First-principles data

Zr₂CuAs₄ in P4̄m2 / HISS / density of states within about 0.4 eV of the Fermi energy 0.170 states/eV per atom
NiIn₂Te₄ in I4̄, substitutional Cu on the Ni site, 1 of 5 replaced / DFT (r2SCAN) / density of states within about 0.4 eV of the Fermi energy 0.683 states/eV per atom
Mo₁₅Co in Pm3̄m / DFT (r2SCAN) / density of states within about 0.4 eV of the Fermi energy 0.675 states/eV per atom / DOS spin polarization near EF 6.35 % / maximum site-projected spin moment 1.892 Bohr magnetons
Cr₃NbTi₂N₆ in P3m1 / DFT (r2SCAN) / density of states within about 0.4 eV of the Fermi energy 0.262 states/eV per atom / DOS spin polarization near EF -28.60 % / maximum site-projected spin moment 2.532 Bohr magnetons
MoPd₁₂ in Im3̄ / BEEF-vdW / density of states within about 0.4 eV of the Fermi energy 1.206 states/eV per atom
AuSn3Sb2 in I4/mmm, In substituting for Sn (next to 4 Au and 2 Sb), 1 in 15 / hybrid DFT (HSE06) / density of states within about 0.4 eV of the Fermi energy 0.403 states/eV per atom
HfNbTi2O8 in Pmm2 / DFT-PBEsol / density of states within about 0.4 eV of the Fermi energy 0.336 states/eV per atom
Sc₅Si₃ in P6₃/mcm, substitutional Bi on the Sc site (15-fold site), 1 of 20 replaced / DFT (LDA) / density of states within about 0.4 eV of the Fermi energy 0.709 states/eV per atom
Sc₂SeS in R3m, neutral interstitial C atom, 52-atom supercell / SOGGA (remark: doubtful: the average over energy may be far from the value at the Fermi level itself, and can even change the other way) / density of states within about 0.4 eV of the Fermi energy 0.333 states/eV per atom
Cu₃BiSe₄ in Pmn2₁ / DFT (LDA) / density of states within about 0.4 eV of the Fermi energy 0.612 states/eV per atom
MoReSn₂S₈ in P6̄m2, substitutional Al on the Sn site, 12.5% Al-doped / DFT (LDA) / density of states within about 0.4 eV of the Fermi energy 0.229 states/eV per atom
HfCo₄Al₃ in P4/mmm, neutral Al vacancy (site 3 of 3), 32-atom supercell / DFT (r2SCAN) / density of states within about 0.4 eV of the Fermi energy 0.434 states/eV per atom / DOS spin polarization near EF 40.46 % / total magnetization of the cell 2.951 Bohr magnetons / maximum site-projected spin moment 0.390 Bohr magnetons
Ta3WTi2C6 in P-1 / DFT (LDA) / density of states within about 0.4 eV of the Fermi energy 0.343 states/eV per atom
TaSnSe₂ in P6₃/mmc, substitutional vanadium on the Ta site, 1 of 8 replaced / hybrid DFT (HSE06) / density of states within about 0.4 eV of the Fermi energy 0.323 states/eV per atom
Ra₂YMoO₆ in Fm3̄m / DFT (r2SCAN) / density of states within about 0.4 eV of the Fermi energy 0.416 states/eV per atom
TiSn₂TaSe₅S₃ in Pm / r2SCAN+rVV10 / density of states within about 0.4 eV of the Fermi energy 0.215 states/eV per atom